{"compound": "orthorhombic Mg3NiO4", "space_group": "Cmmm", "method": "DFT (PBEsol)", "largest local spin magnetic moment μ_spin [μB]": 1.556}
{"compound": "trigonal HfPtS2Se2", "space_group": "P-3m1", "system": "Br incorporated on the Se sublattice (BrSe), 1 out of 8", "method": "MS0", "largest local spin magnetic moment μ_spin [μB]": 0.089}
{"compound": "monoclinic UTi2O6", "space_group": "C2/m", "method": "EV93", "largest local spin magnetic moment μ_spin [μB]": 1.790}
{"compound": "orthorhombic ordered In0.125Al0.875As", "space_group": "Pmm2", "system": "neutral As-site vacancy (VAs) (site 2 of 6), calculated in a cell of 32 atoms", "method": "DFT (PBEsol)", "largest local spin magnetic moment μ_spin [μB]": 0.069}
{"compound": "AlGeTe3", "system": "neutral Ge-site vacancy (VGe) in a sheet, calculated in a cell of 40 atoms", "method": "mBEEF", "largest local spin magnetic moment μ_spin [μB]": 0.123}
{"compound": "(11-20) trigonal V2SnO6 surface", "space_group": "P-31m", "system": "t_film = 9.7 Å", "method": "HSE06 hybrid DFT", "largest local spin magnetic moment μ_spin [μB]": 0.811}
{"compound": "monoclinic AlSBr", "space_group": "C2/m", "system": "neutral antisite S on the Br sublattice (SBr), calculated in a cell of 36 atoms", "method": "r²SCAN+D3(BJ)", "largest local spin magnetic moment μ_spin [μB]": 0.325}
{"compound": "(100) orthorhombic SrCrMn2F8 surface", "space_group": "Cmmm", "system": "t_film = 7.0 Å", "method": "r²SCAN+rVV10", "remark": "not the ground state", "largest local spin magnetic moment μ_spin [μB]": 4.350}
{"compound": "RuCuO4", "space_group": "Pnc2", "system": "Ti substituting for Ru, 1 in 4", "method": "HISS", "largest local spin magnetic moment μ_spin [μB]": 1.729}
{"compound": "trigonal CdGa2SiO6", "space_group": "P-3m1", "system": "neutral antisite Cd on the Ga sublattice (CdGa), calculated in a cell of 40 atoms", "method": "r2SCAN meta-GGA", "largest local spin magnetic moment μ_spin [μB]": 0.227}
{"compound": "(100) monoclinic Co2Ge3O8 surface", "space_group": "C2/m", "system": "t_film = 4.8 Å", "method": "HSE06 hybrid DFT", "largest local spin magnetic moment μ_spin [μB]": 2.537}
{"compound": "(11-20) trigonal LiMnIrO6 surface", "space_group": "P312", "system": "t_film = 5.0 Å", "method": "HISS", "largest local spin magnetic moment μ_spin [μB]": 1.815}
{"compound": "rhombohedral Ba3UAgS6", "space_group": "R-3c", "method": "PBEsol+SOC", "remark": "doubtful: the moment doesn't fit the electron count, so bands are partly filled on this k-mesh", "largest local spin magnetic moment μ_spin [μB]": 0.861, "largest orbital moment magnitude on any atom [μB]": 1.142}
{"compound": "Ba2DyNbO6", "space_group": "Fm-3m", "method": "HSE06 hybrid DFT", "largest local spin magnetic moment μ_spin [μB]": 4.998}
{"compound": "(11-20) trigonal AcCuTeO6 surface", "space_group": "P312", "system": "t_film = 10.4 Å", "method": "BEEF-vdW", "largest local spin magnetic moment μ_spin [μB]": 0.866}
{"compound": "(100) tetragonal LiFeCl4 surface", "space_group": "I-4", "system": "t_film = 11.1 Å", "method": "r2SCAN meta-GGA", "largest local spin magnetic moment μ_spin [μB]": 3.906}
{"compound": "Ba3VO6", "space_group": "Cmc21", "system": "Cs substituting for Ba (7-fold site), 16.7% Cs", "method": "r2SCAN meta-GGA", "remark": "doubtful", "largest local spin magnetic moment μ_spin [μB]": 0.713}
{"compound": "UNiO4", "space_group": "Imma", "method": "TASK", "largest local spin magnetic moment μ_spin [μB]": 1.650}
{"compound": "NiMn2O4", "space_group": "Imma", "method": "r2SCAN meta-GGA", "largest local spin magnetic moment μ_spin [μB]": 4.273}
{"compound": "(001) orthorhombic Rb2CuCl2Br2 surface", "space_group": "Cmce", "system": "t_film = 7.1 Å", "method": "DFT (PBEsol)", "largest local spin magnetic moment μ_spin [μB]": 0.464}
{"compound": "orthorhombic Cr2Se2ClI", "space_group": "Pmm2", "system": "ultrathin sheet, number of layers: 2", "method": "revTPSS", "largest local spin magnetic moment μ_spin [μB]": 3.043}
{"compound": "trigonal Nd2O2S", "space_group": "P-3m1", "method": "HSE06 hybrid DFT", "largest local spin magnetic moment μ_spin [μB]": 2.819}
{"compound": "laitakarite (Bi4Se3)", "system": "Fe incorporated on the Bi sublattice (FeBi) (3-fold site), with 6.25% iron", "method": "rVV10", "largest local spin magnetic moment μ_spin [μB]": 2.834}
{"compound": "CuPbF6", "space_group": "P-1", "method": "PBEsol+U", "largest local spin magnetic moment μ_spin [μB]": 0.794}